r2SCAN run on PrRu4As12 [Im-3] finished: ΔEf = -0.53 eV atom⁻¹
MS2 run on MgZr2TiN4 [R-3m] finished: crystal density = 5.86 g/cc, Fermi-level density of states = 0.24 per eV per atom